Simulation summary

first intermediate along the pathway for aqueous Y–O cleavage by HF in Y2O3 modeled as the YCl2(H2O)-OY(OH)2(H2O) cluster, 3 further explicit waters, etchant at 1 mol/L, a path on which the metal first binds the new group; at this point: with the bond whole and a new group other than water on the metal by ωB97M-V/SMD//B3LYP-D4 => Wiberg bond order between the central Y and the leaving O 0.42, intrinsic atomic orbital partial charge on the central yttrium atom 1.21 e, net atomic charge of the leaving O from IAO population analysis -0.83 e, Y–F Wiberg index for the newly created bond 0.52
borosilicate glass with four B to 15 Si (modelled as Si30B8O72), reaction Si-O + H2O → Si-OH + H-O of one molecule with one Si-O bond, at one 1.63 Å bond picked as typical, with the attacked Si bonded to 4 O, and the leaving O to 2 Si at an angle of 140° to the bond by r²SCAN on r²SCAN+rVV10 geometries (remark: the same calculation in r2SCAN+rVV10 missed its lab check on reaction energies; the glass is a bond-switching model) => ΔE_rxn (vs. free molecule + empty glass, negative = favourable) 0.59 eV
F_O in low-density a-InGaZnO4 (5.53 g/cm³), O site with d(O–Ga) = 1.90 Å, d(O–Zn) = 2.02, 2.12 Å and d(O–In) = 2.11 Å in the defect-free cell, εF at CBM, μ = ½E(F2) and ½E(O2) by DD-PBE0 (remark: a learned potential made the glass; not checked against measurements; one site in one model; the ion has left its site, so it's more like an interstitial near a neutral vacancy; includes a lasting rearrangement of the glass) => charged-state formation energy (q = -1) -0.47 eV
β-Si3N4(10-10) after 2.3 exchange reactions per nm² on the bare surface, each replacing 2 N with 3 O, surface unit cell of 1.32 nm² by r²SCAN+rVV10 (remark: a rebuilt layer, which a real surface needn't reach) => average Bader charge, before surface modification, on surface Si atoms that receive 1 added O 3.16 e, average Bader charge on surface Si atoms with 1 added O, after surface modification 3.21 e, starting mean length of the surviving Si–N back bonds at surface Si to which 1 added O will be bonded 1.747 angstrom, average backbond length to N after the modification for surface Si bound to 1 of the added O (intact backbonds only) 1.749 angstrom
pristine W(110), bis(ethylbenzene)molybdenum adsorbed on a full inhibitor layer of butanethiol (bound by BuSH → C4H9* + S* + ½ H2; 2.7 per nm²), 10 Pa gas pressure, 1.48 nm² cell by transition-state theory on r²SCAN+rVV10 (remark: not checked against measurements; a structure isn't fully relaxed; with estimated vibrations) => common logarithm of the fraction of sites occupied by the intact molecule at equilibrium at 250 °C, disregarding reactions -6.2
Y,Si-codoped polar orthorhombic (Pca2_1) ZrO2 with Y on 6.25% and Si on 3.12% of the cation sites and compensating vacancies on 1.56% of the O sites, unstressed, one Zr29Y2SiO63 special quasi-random structure, single-domain, long axis labelled 1, positive 3 along the polarization relative to the fluorite parent phase by r²SCAN+rVV10 (remark: not checked against measurements) => elastic constant C44 70 GPa, elastic constant C55 65 GPa, elastic constant C66 102 GPa
initially bare AlN(10-10), after replacing 2.2 N per nm² by 3 Br each, surface unit cell of 0.93 nm² by r²SCAN+rVV10 => nbb,broken per simulation cell 0.0
amorphous In-Ga-Zn-O (In:Ga:Zn = 2:1:1), O atom (bonded to 1 In, 1 Ga and 2 Zn; 3.06 Å from the defect) at an O vacancy (charge +2; the missing O was bonded to 1 In, 2 Ga and 1 Zn; nearest metals Ga at 2.1 Å, Ga at 2.2 Å, In at 2.7 Å, Ga at 3.0 Å and Zn at 3.1 Å) by r2SCAN (remark: not checked against measurements; a learned potential made the glass; includes a lasting rearrangement of the glass; without the cell's charged background, about 0.2 eV higher per unit of positive charge; with the core hole its sign may differ) => initial-state O 1s core-level binding energy shift relative to the O average in the defect-free film 0.08 eV, defect-induced initial-state shift in the O 1s binding energy of the same atom 0.17 eV
amorphous HfO2 with 6.7 OH/nm², reaction O-[C3H9Si]* + MoCl5 → O-MoCl4* + [C3H9Si]Cl at a full inhibitor layer of (dimethylamino)trimethylsilane (bound by SiMe3(NMe2) + H* → SiC3H9* + C2H7N; 2.5 per nm²), 1.19 nm² surface unit cell by HSE06-D3(BJ)//r²SCAN+rVV10 (remark: not checked against measurements; an unconfirmed saddle; one patch of a glass that a learned potential made; other bonds change too) => transition-state energy relative to the separated reactants 0.44 eV, reaction barrier from the adsorbed state 1.38 eV
CHC(C)O* dissociation into CCO* and CH* on O-precovered Rh(211) (16.9 O/nm²), 1.07 nm² surface supercell by harmonic transition-state theory on optB88-vdW//rev-vdW-DF2 (remark: the same calculation in rev-vdW-DF2 missed its lab check on clean surfaces' barriers; the surface itself rearranges; the layer rearranges into a higher form than its reference, and a lower one may exist; an adsorbed state may be short-lived; the layer has a lower arrangement that the search missed; may include a further rebuilding of the surface; the layer is metastable) => log10 of the forward rate coefficient in s⁻¹ at 200 °C 6.7, log10 of the forward rate coefficient in s⁻¹ at 300 °C 8.0, log10 of the forward rate coefficient in s⁻¹ at 400 °C 8.9
•Si≡O_3 centre near the polar-face 4H-SiC/SiO2 interface, 4.6 Å into the amorphous SiO2 from interface 1, the Si face, (0001), of 4H-SiC against SiO2, total charge 0, reaction: Si• + NH3 → Si-NH2 + H by HISS + transition-state theory with a kT/h prefactor (remark: one path at one site in one model; the bonds that change differ from those named; not checked against measurements) => common logarithm of the zero-point-corrected back-reaction rate in s⁻¹ at 125 °C 2.9, common logarithm of the zero-point-corrected back-reaction rate in s⁻¹ at 400 °C 7.2
SiH2CH3 adsorbed on Si-terminated NiSi2(111) by RPBE//rev-vdW-DF2 (remark: the same calculation in rev-vdW-DF2 missed its lab check) => formation energy taking CH4(g), SiH4(g) and H2(g) as reference states 0.07 eV
surface reaction Si2H6_ads → SiH3SiH2_ads + H_ads on Ir(111) with 7.8 × 10¹⁴ cm⁻² of preadsorbed Si, 1.03 nm² surface supercell by optB88-vdW//rev-vdW-DF2 (remark: not checked against measurements) => energy change of the surface reaction, each species adsorbed on its own -1.02 eV
Si(100)-(2×1) passivated with one H per dimer atom (two per dimer), etch step (*Si)2(*SiH)SiH + CF2(g) → (*Si)2SiH-CF2-*SiH (CF2 inserting into the Si-Si dimer bond), surface unit cell of 1.18 nm² by transition-state theory on HSE06-D3(BJ)//r²SCAN+rVV10 with a ωB97M-V cluster correction (remark: r2SCAN+rVV10 missed its lab check on barriers) => log10 of the rate per empty site in s⁻¹ for gas-phase reactant at 1 Torr crossing the barrier at 25 °C -11.7, log10 of the rate per empty site in s⁻¹ for gas-phase reactant at 1 Torr crossing the barrier at 250 °C -6.1, log10 of the rate per empty site in s⁻¹ for gas-phase reactant at 1 Torr crossing the barrier at 600 °C -2.9, log10 of the unimolecular rate constant in s⁻¹ at 25 °C, adsorbed state to transition state -3.5
gaseous Ni(CO)3(NCMe)⁻, doublet, in loosely held pieces, anion of: (acetonitrile)tricarbonylnickel by ωB97X-D3(BJ) => Ni-C distance (min.) 1.769 angstrom, distance between the nickel and nitrogen atoms 6.300 angstrom
the aqueous equilibrium [Si(C3H3O4)(OH)3] + C3H4O4 ⇌ [Si(C3H2O4)(C3H3O4)(OH)(H2O)2], ligand, in any protonation state: malonate by PBE0-D3(BJ)/SMD//B3LYP-D4 with no outer waters (remark: not checked against measurements, and ωB97M-V/SMD's mean absolute error on binding constants is 8.1 log units) => logarithm of the equilibrium constant (log_10 K) at 25 °C -9.6
TiF on Si-precovered (8.8 nm⁻²), Si-terminated C54-TiSi2(111), 1.36 nm² surface supercell by optB88-vdW//rev-vdW-DF2 (remark: the same calculation in rev-vdW-DF2 missed its lab check on clean surfaces) => formation energy w.r.t. Ti(s) + HF(g) + H2(g) -2.55 eV, change in E_ads with respect to the pristine surface (positive = less strongly bound) -0.10 eV
adsorption system of SiCl4 on hydroxylated In2O3(111) (bixbyite), 3.4 bridging OH nm^-2, molecular adsorption, coverage 0.56 nm⁻² by r²SCAN+rVV10 (remark: partly dissociated, with a bond stretched by over 18%; at best metastable, as a reacted form is lower in r2SCAN+rVV10; a bond of the surface opens) => deformation energy of the surface 2.00 eV, deformation energy of the adsorbate 3.79 eV, interaction energy of the strained adsorbate and surface in the distortion/interaction analysis -7.30 eV, nonlocal vdW term of the adsorption energy -0.44 eV, ΔZPVE upon adsorption 0.02 eV, harmonic wavenumber of the highest-frequency adsorbate mode 917 1/cm
alpha-alumina, Ru_Al center, overall spin moment 2 μB when the defect charge is -3, 1 μB when it is -4, metastable arrangement when it is -3 by r2SCAN (remark: one charge is never the lowest (negative U); an unsure charge correction; such energies were too low in their lab check) => vertical optical ionization energy, electron to the conduction band, initial charge state -4 3.04 eV, vertical photoluminescence energy for hole capture at charge -4 4.11 eV
O vacancy with two H inside, in amorphous InGaZnO (cation ratio In:Ga:Zn = 3:2:1), mean across sites by HSE06 (relaxed in HSE06) + transition-state theory with r²SCAN prefactors (remark: a learned potential made the glass; not checked against measurements; in r2SCAN it would probably ionise first at some sites) => log10 of the lowest-barrier hop rate per second, two H on metals → one H on metal + hydroxyl, charge 0, 100 °C -3.8, log10 of the lowest-barrier hop rate per second, two H on metals → one H on metal + hydroxyl, charge 0, 250 °C 1.0, log10 of the lowest-barrier hop rate per second, two H on metals → one H on metal + hydroxyl, charge 0, 400 °C 3.7
aqueous reaction Si(OH)2(CH3)(OSi(OH)3) + H3PO4 → Si(OH)2(CH3)(OP(O)(OH)2) + Si(OH)4, 1 molar in pure water, molecules treated as undissociated, explicit solvent omitted by LC-ωPBE-D3(BJ)/SMD//B3LYP-D4 (remark: checked against only a few measurements) => free-energy change ΔG from reactants to products at 25 °C 4.0 kJ/mol
SiH3* on Si-terminated CoSi2(111) by r²SCAN+rVV10//rev-vdW-DF2 (remark: the same calculation in rev-vdW-DF2 missed its lab check) => energy of formation from SiH4(g) and H2(g) -1.02 eV
gas-phase reaction Sc(OEt)3 + NH3 → Sc(NH2)(OEt)2 + EtOH by CCSD(T)//PBE0-D3(BJ) (remark: not checked against measurements; the saddle lies below the separated products; the reactants first form a complex; the barrier from the reactants' complex may be much higher) => one-step activation enthalpy at 298 K relative to the separated reactants -33.3 kJ/mol
CCCHO(ads) → HCO(ads) + C2(ads) on Mo(110) by r²SCAN+rVV10//rev-vdW-DF2 (remark: not checked against measurements) => energy change of the surface reaction, each species adsorbed on its own -0.54 eV
gas-phase reaction Cu(dmae)2 → Cu(dmae) + dmae, dmae: 2-dimethylaminoethoxo by a collision-limit estimate on ωB97M(2)//PBE0-D3(BJ) (remark: not checked against measurements) => log10 k∞ (s⁻¹), upper bound, 200 °C -16.6, log10 k∞ (s⁻¹), upper bound, 300 °C -10.0, log10 k∞ (s⁻¹), upper bound, 400 °C -5.3
gaseous InS, name: indium monosulfide by ωB97M-V//ωB97X-D3(BJ) (remark: not checked against measurements) => vertical ionisation energy (VIE) 8.72 eV, ionization energy (adiabatic) 8.30 eV, vertical electron affinity 2.64 eV, adiabatic electron affinity 2.65 eV, vertical detachment energy of the anion 2.66 eV
cyclo[C(CH(CH3)2)CH2CH2C(CH3)CHCH] adsorbed on Ru(10-15) by detailed balance with unit sticking on optB88-vdW//rev-vdW-DF2 (remark: the same calculation in rev-vdW-DF2 missed its lab check on binding energies) => desorption rate constant at 200 °C, log10(k/s⁻¹) -14.9, desorption rate constant at 300 °C, log10(k/s⁻¹) -8.9, desorption rate constant at 400 °C, log10(k/s⁻¹) -4.8
excess Cu atom in BPSG with B:P:Si = 3:2:14, charge state +2, averaged over the lowest-energy site in each cell by r2SCAN (remark: this method missed its lab check; the glass is a bond-switching model) => nearest-neighbor distance of Cu 1.83 angstrom
amorphous In-Ga-Zn-O (In:Ga:Zn = 1:2:1), O atom (neighbours Ga at 1.86 Å (which has 5 O), Zn at 1.88 Å (4 O), In at 2.20 Å (5 O); 3.08 Å from the defect) at an O vacancy (charge 0; the missing O was bonded to 3 In; nearest metals In at 1.8 Å, In at 2.0 Å, In at 2.6 Å, Ga at 3.4 Å and Ga at 4.0 Å) by r²SCAN ΔSCF (remark: not checked against measurements; a learned potential made the glass; includes a lasting rearrangement of the glass) => ΔBE(O 1s) relative to the O mean in the defect-free film -1.10 eV
SiO2(101) (α-cristobalite) with a trimethylsilyl (TMS) coverage of 2.4 nm⁻², bound through O, and an OH coverage of 2.4 nm⁻², etch step (*O)Si(CH3)3 + H2O(g) → (*O)Si(CH3)2(OH) + CH4(g) (H2O replacing CH3), surface unit cell of 1.63 nm² by rev-vdW-DF2//r²SCAN+rVV10 (remark: not checked against measurements) => adsorption energy E_ads prior to reaction, with negative values for exothermic adsorption -0.74 eV, reaction energy from the separated reactants to the separated products -1.58 eV, energy change from the separated reactants to the products as adsorbed, desorption not included -1.45 eV
aqueous half-reaction [SnCl4(OH)2]²⁻ + 2 H⁺ + 2 e⁻ ⇌ [SnCl4]²⁻ + 2 H2O by PBE0-D3(BJ)/SMD//B3LYP-D4 with 12 explicit outer waters (remark: the method's mean absolute error on like measurements is 0.19 V; a species may have a lower form) => E⁰ vs. standard hydrogen electrode 0.39 V
Hf_i in amorphous Ti37Al27C36, relaxation started from the biggest holes in the network, averaged over sites by r2SCAN (remark: not checked against measurements; a learned potential made the glass) => insertion energy relative to bulk Hf -0.37 eV